When an O atom (bonded to 3 In and 1 Ga; to 3 In and 1 Zn without the defect; 2.94 Å from the defect) at interstitial H (charge -1; as a hydroxyl; nearest metals In at 2.3 Å, Zn at 2.3 Å, Zn at 2.6 Å, In at 2.7 Å and In at 2.8 Å) in amorphous In-Ga-Zn-O (In:Ga:Zn = 3:1:1) is calculated with LAK on r2SCAN geometries (remark: such values missed their lab check; a learned potential made the glass; it may ionize in a larger cell; metals trap two of the electrons, and in HSE06 such forms are almost never as stable as charge +1), the nuclear quadrupole coupling constant C_Q of ¹⁷O is -2.96 MHz. We ran DFT-r2SCAN on an O atom (bonded to 3 In at 2.18 to 2.26 Å) in amorphous In-Zn oxide (In:Zn = 5:1) (defect-free, quenched sample 4) (remark: such values missed their lab check; a learned potential made the glass) and found that its nuclear quadrupole coupling constant C_Q of ¹⁷O is 2.15 MHz and its quadrupole asymmetry parameter η is 0.43. When an O atom (bonded to 2 In and 2 Zn; 3.35 Å from the defect) at an O vacancy (charge 0; the missing O was bonded to 2 In and 2 Zn; nearest metals Zn at 2.1 Å, Zn at 2.2 Å, In at 2.3 Å, In at 2.6 Å and Zn at 3.3 Å) in amorphous In-Zn mixed oxide with a molar In-to-Zn ratio of 1:2 is calculated with HSE06 on r2SCAN geometries (remark: such values missed their lab check; a learned potential made the glass), the nuclear quadrupole coupling constant C_Q of ¹⁷O is 3.09 MHz. When an O atom (bonded to 3 Ga; 2.85 Å from the defect) at an O vacancy (charge 0; the missing O was bonded to 3 Ga; nearest metals Ga at 1.6 Å, Ga at 1.8 Å, Ga at 2.1 Å, Ga at 3.1 Å and Ga at 3.3 Å) in Ga₂O₃ with an amorphous structure is calculated with LAK on r2SCAN geometries (remark: such values missed their lab check; a learned potential made the glass), the nuclear quadrupole coupling constant C_Q of ¹⁷O is 4.11 MHz. We ran DFT-r2SCAN on an O atom (bonded to 2 In and 1 Ga at 1.83 to 2.11 Å) in amorphous In-Ga-Zn-O (In:Ga:Zn = 1:4:1) (sample 6, generated by quenching, no defect introduced) (remark: such values missed their lab check; a learned potential made the glass) and found that its nuclear quadrupole coupling constant C_Q of ¹⁷O is 4.68 MHz and its quadrupole asymmetry parameter η is 0.33. We ran DFT-r2SCAN on an O atom (bonded to 3 In and 1 Ga; 3.29 Å from the defect) at an O vacancy (charge 0; the missing O was bonded to 3 In; nearest metals In at 1.6 Å, In at 2.2 Å, In at 2.6 Å, In at 2.8 Å and Ga at 3.0 Å) in amorphous In-Ga mixed oxide with a molar In-to-Ga ratio of 3:1 (remark: such values missed their lab check; a learned potential made the glass) and found that its nuclear quadrupole coupling constant C_Q of ¹⁷O is -1.53 MHz and its quadrupole asymmetry parameter η is 0.43. When an O atom (bonded to 1 In and 2 Zn; to 2 In and 2 Zn without the defect; 1.66 Å from the defect) at interstitial H (charge +1; as a hydroxyl; nearest metals Zn at 2.3 Å, Zn at 2.5 Å, In at 2.8 Å, In at 2.8 Å and In at 3.0 Å) in amorphous In-Zn mixed oxide with a molar In-to-Zn ratio of 1:3 is calculated with DFT-r2SCAN (remark: such values missed their lab check; a learned potential made the glass; includes a lasting rearrangement of the glass), the nuclear quadrupole coupling constant C_Q of ¹⁷O is 3.79 MHz and the quadrupole asymmetry parameter η is 0.50. We ran HSE06 on r2SCAN geometries on an O atom (bonded to 1 In and 2 Ga; 2.82 Å from the defect) at interstitial H (charge -1; as H on metal; nearest metals Zn at 1.7 Å, In at 1.9 Å, Zn at 2.5 Å, Ga at 2.9 Å and In at 3.2 Å) in amorphous In-Ga-Zn-O (In:Ga:Zn = 5:1:3) (remark: such values missed their lab check; a learned potential made the glass; usually not the lowest form at this charge) and found that its nuclear quadrupole coupling constant C_Q of ¹⁷O is 5.85 MHz. We ran LAK on r2SCAN geometries on an O atom (bonded to 3 Ga; 2.78 Å from the defect) at an O vacancy holding one H (charge +1; as H on metal; the missing O was bonded to 3 Ga; nearest metals Ga at 1.5 Å, Ga at 1.9 Å, Ga at 3.4 Å, Ga at 3.6 Å and Ga at 3.6 Å) in amorphous In-Ga mixed oxide with a molar In-to-Ga ratio of 1:5 (remark: such values missed their lab check; a learned potential made the glass; includes a lasting rearrangement of the glass) and found that its nuclear quadrupole coupling constant C_Q of ¹⁷O is 4.98 MHz. When an O atom (bonded to 2 Ga and 1 Zn; to 2 Ga and 2 Zn without the defect; 3.43 Å from the defect) at an O vacancy (charge +2; the missing O was bonded to 2 Ga and 1 Zn; nearest metals Zn at 2.1 Å, Ga at 2.1 Å, Ga at 2.5 Å, Ga at 3.1 Å and Ga at 3.7 Å) in amorphous Ga-Zn mixed oxide with a molar Ga-to-Zn ratio of 1:1 is calculated with HSE06 on r2SCAN geometries (remark: such values missed their lab check; a learned potential made the glass; includes a lasting rearrangement of the glass; the sign means little, as η is near 1), the nuclear quadrupole coupling constant C_Q of ¹⁷O is 4.13 MHz. We ran HSE06 on r2SCAN geometries on an O atom (bonded to 1 Ga and 2 Zn; to 1 Ga and 3 Zn without the defect; 2.71 Å from the defect) at an O vacancy (charge +2; the missing O was bonded to 1 Ga and 2 Zn; nearest metals Zn at 2.2 Å, Zn at 2.3 Å, Ga at 2.7 Å, Ga at 3.1 Å and Zn at 3.3 Å) in amorphous Ga-Zn mixed oxide with a molar Ga-to-Zn ratio of 1:5 (remark: such values missed their lab check; a learned potential made the glass; includes a lasting rearrangement of the glass) and found that its nuclear quadrupole coupling constant C_Q of ¹⁷O is 4.95 MHz. When an O atom (bonded to 1 In, 1 Ga and 1 Zn; 3.42 Å from the defect) at an O vacancy with one H 3.8 Å away (charge -1; as H on metal; the missing O was bonded to 3 Ga; the metals nearest to the vacant site are Ga at 1.4 Å, In at 2.1 Å, Zn at 2.4 Å, Ga at 3.3 Å and Ga at 3.4 Å) in amorphous In-Ga-Zn oxide (In:Ga:Zn = 1:3:2) is calculated with LAK on r2SCAN geometries (remark: such values missed their lab check; a learned potential made the glass; metals trap two of the electrons, and in HSE06 such forms are almost never as stable as charge +1), the nuclear quadrupole coupling constant C_Q of ¹⁷O is 3.94 MHz.